Computed values

Calculations on AuCuI2 in Cmme, No. 67 with r2SCAN+rVV10 yield a net spin moment of 0.00 μB per atom. Calculations on RuLaPO in P4/nmm, No. 129 with r2SCAN yield a net spin moment of 0.00 μB per atom.